Relaxed structures from a DFT study of Zr in place of Zn at the 180° domain wall on (21-30) in wurtzite ZnO

They can include metastable forms and reference structures, such as a clean host or a free molecule. Learned potentials proposed many of the starting structures, and made any amorphous part.

The defect with the wall at one place (O108Zn107Zr, charge +2), relaxed in r2SCAN+rVV10:
216
Lattice="10.3901 0 0 0 8.5351 0 -0.0003 3.0373 28.6637" pbc="T T T"
O 2.882 0.248 0.394
Zn 4.908 0.249 0.396
O 8.075 0.248 0.395
Zn 10.102 0.248 0.394
O 0.284 2.056 0.75
Zn 2.312 2.054 0.754
O 5.48 2.057 0.752
Zn 7.507 2.055 0.757
O 2.887 5.741 1.465
Zn 4.911 5.736 1.467
O 8.08 5.74 1.468
Zn 10.105 5.736 1.464
O 0.311 7.557 1.79
Zn 2.283 7.559 1.777
O 5.506 7.559 1.793
Zn 7.478 7.56 1.781
O 2.91 2.688 2.503
Zn 4.879 2.683 2.486
O 8.103 2.688 2.507
Zn 10.073 2.682 2.483
Zn 2.284 4.513 2.835
Zn 7.478 4.513 2.841
O 0.314 4.503 2.851
O 5.509 4.505 2.857
Zn 4.877 8.173 3.541
Zn 10.071 8.171 3.537
O 2.909 8.175 3.553
O 8.103 8.175 3.559
O 0.312 1.459 3.902
Zn 2.281 1.462 3.889
O 5.507 1.462 3.909
Zn 7.475 1.463 3.895
O 2.91 5.124 4.611
Zn 4.878 5.122 4.597
O 8.103 5.123 4.622
Zn 10.071 5.12 4.588
Zn 2.282 6.95 4.932
Zn 7.476 6.951 4.941
O 0.311 6.945 4.956
O 5.506 6.949 4.961
Zn 4.877 2.072 5.644
Zn 10.069 2.067 5.635
O 2.907 2.075 5.666
O 8.1 2.075 5.676
O 0.309 3.893 6.008
Zn 2.279 3.9 5.982
O 5.503 3.899 6.022
Zn 7.471 3.901 5.997
O 2.902 7.561 6.718
Zn 4.872 7.561 6.693
O 8.097 7.561 6.731
Zn 10.066 7.555 6.686
Zn 2.273 0.85 7.036
Zn 7.464 0.851 7.047
O 0.303 0.845 7.067
O 5.496 0.851 7.079
Zn 4.865 4.516 7.746
Zn 10.055 4.512 7.721
O 2.896 4.515 7.769
O 8.089 4.514 7.792
O 0.294 6.33 8.128
Zn 2.266 6.338 8.085
O 5.489 6.341 8.134
Zn 7.456 6.342 8.101
O 2.884 1.465 8.831
Zn 4.854 1.465 8.801
O 8.077 1.464 8.848
Zn 10.042 1.456 8.78
Zn 2.258 3.29 9.123
Zn 7.438 3.288 9.146
O 0.285 3.282 9.168
O 5.475 3.293 9.193
Zn 10.039 6.947 9.838
O 2.871 6.947 9.882
O 8.074 6.949 9.905
Zn 4.842 6.957 9.853
O 0.278 8.774 10.228
Zn 2.253 8.77 10.188
Zn 7.428 8.771 10.204
O 5.465 8.784 10.251
Zn 10.001 3.954 10.819
O 2.849 3.919 10.925
Zn 4.824 3.926 10.9
O 8.054 3.897 10.969
O 0.253 5.732 11.323
Zn 2.232 5.746 11.26
O 5.453 5.739 11.302
Zn 7.415 5.735 11.27
Zn 9.997 9.334 11.924
O 2.847 9.373 11.994
Zn 4.825 9.372 11.982
O 8.045 9.402 12.017
O 0.256 2.688 12.332
Zn 2.32 2.665 12.266
Zn 7.331 2.662 12.271
O 5.391 2.698 12.373
O 2.839 6.355 13.044
Zn 4.818 6.36 13.029
Zn 10 6.445 13.003
O 8.05 6.32 13.069
O 0.249 8.231 13.428
Zn 2.231 8.183 13.407
O 5.45 8.175 13.416
Zn 7.409 8.158 13.393
O 2.699 3.295 14.113
Zn 4.748 3.304 14.117
O 8.093 3.288 14.114
Zr 10.092 3.313 14.128
O 5.404 5.117 14.465
O 0.269 5.184 14.483
Zn 2.336 5.198 14.497
Zn 7.347 5.176 14.49
Zn 10.018 8.729 15.226
O 2.868 8.757 15.174
Zn 4.852 8.762 15.192
O 8.06 8.779 15.157
Zn 7.364 2.011 15.519
O 0.251 2.074 15.545
O 5.367 2.095 15.51
Zn 2.436 2.038 15.591
O 8.074 5.722 16.196
O 2.851 5.736 16.25
Zn 4.892 5.766 16.256
Zn 10.084 5.827 16.328
Zn 7.489 7.537 16.592
O 0.293 7.602 16.61
Zn 2.332 7.559 16.63
O 5.47 7.57 16.581
O 7.526 2.665 17.332
O 2.362 2.67 17.39
Zn 5.496 2.699 17.422
Zn 0.381 2.697 17.517
O 4.946 4.512 17.734
O 10.133 4.493 17.716
Zn 2.933 4.491 17.793
Zn 8.092 4.467 17.753
O 7.55 8.162 18.422
Zn 0.342 8.186 18.527
O 2.353 8.173 18.459
Zn 5.527 8.171 18.487
Zn 2.971 9.979 18.837
O 4.93 9.994 18.778
Zn 8.125 9.989 18.779
O 10.101 9.995 18.794
Zn 0.341 5.121 19.517
O 2.307 5.119 19.491
Zn 5.551 5.123 19.515
O 7.52 5.116 19.466
O 4.916 6.942 19.836
O 10.104 6.937 19.84
Zn 2.95 6.939 19.875
Zn 8.134 6.946 19.854
O 2.307 10.61 20.544
O 7.514 10.604 20.52
Zn 0.34 10.606 20.599
Zn 5.548 10.61 20.579
Zn 2.941 3.897 20.927
O 4.908 3.898 20.882
Zn 8.132 3.894 20.912
O 10.1 3.897 20.884
Zn 0.338 7.55 21.634
O 2.305 7.557 21.599
Zn 5.534 7.557 21.628
O 7.502 7.553 21.586
O 4.901 9.383 21.94
O 10.093 9.374 21.95
Zn 2.932 9.383 21.976
Zn 8.122 9.382 21.961
O 7.496 4.508 22.64
Zn 0.331 4.506 22.672
O 2.3 4.511 22.651
Zn 5.527 4.507 22.67
Zn 2.929 6.336 23.027
O 4.898 6.332 22.998
Zn 8.12 6.335 23.019
O 10.09 6.328 23.002
Zn 0.326 9.989 23.732
O 2.297 9.995 23.71
Zn 5.522 9.992 23.727
O 7.493 9.993 23.7
O 4.896 3.285 24.048
O 10.09 3.282 24.048
Zn 2.927 3.286 24.069
Zn 8.121 3.285 24.062
Zn 0.329 6.943 24.775
O 2.297 6.946 24.764
Zn 5.525 6.944 24.773
O 7.493 6.944 24.758
Zn 2.928 8.769 25.125
O 4.896 8.768 25.109
Zn 8.121 8.77 25.119
O 10.09 8.765 25.113
Zn 0.326 3.893 25.823
O 2.297 3.902 25.811
Zn 5.523 3.894 25.823
O 7.493 3.901 25.807
Zn 2.928 5.723 26.18
O 4.897 5.719 26.163
Zn 8.122 5.724 26.177
O 10.091 5.717 26.164
Zn 0.328 9.382 26.885
O 2.3 9.385 26.874
Zn 5.524 9.383 26.884
O 7.495 9.384 26.871
Zn 2.897 11.207 27.196
O 4.921 11.202 27.198
Zn 8.09 11.207 27.195
O 10.115 11.201 27.198
O 7.523 6.349 27.915
Zn 0.3 6.352 27.908
O 2.327 6.351 27.916
Zn 5.496 6.352 27.909
Zn 2.901 8.158 28.267
O 4.928 8.159 28.271
Zn 8.093 8.159 28.267
O 10.119 8.158 28.27

The defect with the wall at one place (O108Zn107Zr, charge +2), relaxed in r2SCAN+rVV10:
216
Lattice="10.3901 0 0 0 8.5351 0 -0.0003 3.0373 28.6637" pbc="T T T"
O 2.885 0.248 0.395
Zn 4.911 0.25 0.398
O 8.078 0.247 0.396
Zn 10.105 0.249 0.396
O 0.287 2.057 0.749
Zn 2.314 2.054 0.752
O 5.483 2.058 0.751
Zn 7.509 2.054 0.755
O 2.889 5.74 1.466
Zn 4.913 5.736 1.469
O 8.082 5.739 1.469
Zn 10.106 5.735 1.466
O 0.312 7.557 1.792
Zn 2.285 7.558 1.777
O 5.508 7.559 1.795
Zn 7.48 7.559 1.781
O 2.91 2.687 2.501
Zn 4.88 2.683 2.486
O 8.104 2.687 2.506
Zn 10.073 2.681 2.482
Zn 2.284 4.511 2.835
Zn 7.479 4.512 2.842
O 0.314 4.503 2.853
O 5.509 4.505 2.859
Zn 4.877 8.172 3.542
Zn 10.07 8.17 3.538
O 2.909 8.174 3.554
O 8.102 8.174 3.56
O 0.31 1.458 3.902
Zn 2.28 1.461 3.887
O 5.505 1.462 3.908
Zn 7.474 1.462 3.895
O 2.908 5.123 4.612
Zn 4.876 5.121 4.599
O 8.101 5.122 4.623
Zn 10.068 5.119 4.589
Zn 2.28 6.949 4.932
Zn 7.474 6.95 4.942
O 0.308 6.944 4.957
O 5.504 6.948 4.962
Zn 4.873 2.072 5.643
Zn 10.066 2.067 5.633
O 2.904 2.074 5.664
O 8.097 2.075 5.676
O 0.305 3.892 6.009
Zn 2.275 3.899 5.982
O 5.499 3.898 6.024
Zn 7.467 3.9 5.999
O 2.897 7.561 6.719
Zn 4.867 7.559 6.694
O 8.092 7.56 6.733
Zn 10.06 7.554 6.687
Zn 2.267 0.85 7.033
Zn 7.458 0.851 7.046
O 0.297 0.844 7.066
O 5.49 0.851 7.078
Zn 4.859 4.515 7.748
Zn 10.048 4.511 7.721
O 2.89 4.514 7.769
O 8.082 4.513 7.795
O 0.287 6.33 8.128
Zn 2.259 6.338 8.084
O 5.482 6.34 8.135
Zn 7.449 6.341 8.103
O 2.876 1.466 8.828
Zn 4.846 1.466 8.799
O 8.069 1.466 8.847
Zn 10.034 1.458 8.777
Zn 2.249 3.29 9.124
O 0.277 3.283 9.17
O 5.466 3.293 9.196
Zn 7.429 3.289 9.15
Zn 10.03 6.947 9.837
O 2.862 6.946 9.882
O 8.065 6.949 9.907
Zn 4.833 6.955 9.855
O 0.269 8.775 10.224
Zn 2.243 8.77 10.181
O 5.455 8.783 10.246
Zn 7.418 8.772 10.202
Zn 9.987 3.958 10.817
O 2.84 3.919 10.925
Zn 4.816 3.926 10.903
O 8.04 3.898 10.975
O 0.241 5.734 11.323
Zn 2.221 5.745 11.259
O 5.442 5.739 11.306
Zn 7.404 5.739 11.274
Zn 9.983 9.337 11.917
O 2.834 9.376 11.986
Zn 4.812 9.372 11.975
O 8.033 9.405 12.013
O 0.242 2.692 12.331
Zn 2.31 2.667 12.268
Zn 7.318 2.664 12.283
O 5.377 2.696 12.377
O 2.825 6.354 13.045
Zn 4.806 6.356 13.036
Zn 9.988 6.444 13.006
O 8.036 6.329 13.075
O 0.236 8.235 13.421
Zn 2.219 8.184 13.395
O 5.435 8.176 13.41
Zn 7.394 8.171 13.394
O 2.683 3.288 14.116
Zn 4.727 3.298 14.119
O 8.084 3.29 14.115
Zr 10.076 3.313 14.123
O 5.386 5.111 14.468
O 0.249 5.179 14.48
Zn 2.316 5.191 14.49
Zn 7.326 5.171 14.477
Zn 9.998 8.711 15.217
O 2.853 8.76 15.16
Zn 4.833 8.765 15.181
O 8.045 8.792 15.156
O 5.404 2.093 15.513
Zn 2.331 2.026 15.605
Zn 7.346 2.028 15.601
O 0.265 2.068 15.555
O 2.875 5.726 16.249
O 8.069 5.708 16.203
Zn 4.854 5.745 16.288
Zn 10.018 5.802 16.371
Zn 7.466 7.541 16.565
O 0.282 7.584 16.596
Zn 2.321 7.557 16.603
O 5.451 7.567 16.566
O 2.854 2.683 17.309
Zn 4.892 2.717 17.321
O 8.085 2.681 17.252
Zn 10.1 2.723 17.412
O 0.29 4.524 17.631
O 5.475 4.518 17.64
Zn 2.329 4.504 17.68
Zn 7.494 4.488 17.654
O 2.362 8.162 18.436
O 7.549 8.15 18.402
Zn 0.35 8.184 18.504
Zn 5.521 8.175 18.465
O 4.959 9.99 18.787
Zn 8.099 9.953 18.822
O 10.131 9.978 18.819
Zn 2.941 9.96 18.857
O 2.354 5.123 19.505
Zn 5.535 5.128 19.545
O 7.557 5.116 19.48
Zn 0.345 5.132 19.562
O 4.931 6.948 19.828
Zn 8.144 6.941 19.841
O 10.117 6.944 19.833
Zn 2.964 6.94 19.864
O 7.52 10.606 20.532
Zn 0.358 10.605 20.594
O 2.324 10.609 20.554
Zn 5.552 10.607 20.57
Zn 2.956 3.898 20.922
O 4.923 3.895 20.888
Zn 8.144 3.897 20.907
O 10.114 3.892 20.89
Zn 0.352 7.559 21.63
O 2.319 7.561 21.591
Zn 5.551 7.562 21.623
O 7.518 7.558 21.578
O 4.916 9.385 21.944
Zn 2.949 9.38 21.986
Zn 8.138 9.382 21.972
O 10.107 9.379 21.955
O 7.511 4.508 22.641
Zn 0.346 4.507 22.68
O 2.314 4.511 22.651
Zn 5.544 4.509 22.676
Zn 2.941 6.337 23.019
O 4.911 6.335 22.991
Zn 8.133 6.337 23.011
O 10.104 6.331 22.995
Zn 0.339 9.992 23.736
O 2.309 9.997 23.714
Zn 5.535 9.994 23.729
O 7.505 9.995 23.705
Zn 2.939 3.289 24.07
O 4.907 3.286 24.05
Zn 8.133 3.288 24.065
O 10.101 3.284 24.052
Zn 0.339 6.944 24.771
O 2.308 6.946 24.757
Zn 5.535 6.946 24.769
O 7.504 6.945 24.752
Zn 2.938 8.769 25.127
O 4.907 8.768 25.111
Zn 8.132 8.769 25.122
O 10.1 8.766 25.114
Zn 0.335 3.896 25.827
O 2.306 3.904 25.812
Zn 5.531 3.896 25.826
O 7.501 3.903 25.808
Zn 2.936 5.726 26.177
O 4.905 5.722 26.16
Zn 8.13 5.726 26.175
O 10.099 5.72 26.161
Zn 0.335 9.383 26.887
O 2.307 9.385 26.875
Zn 5.531 9.384 26.885
O 7.502 9.384 26.872
Zn 2.904 11.207 27.196
O 4.928 11.203 27.2
Zn 8.097 11.207 27.196
O 10.121 11.202 27.199
O 7.528 6.349 27.913
Zn 0.305 6.354 27.907
O 2.332 6.351 27.913
Zn 5.502 6.354 27.908
Zn 2.906 8.158 28.267
O 4.933 8.16 28.272
Zn 8.098 8.158 28.268
O 10.124 8.159 28.271
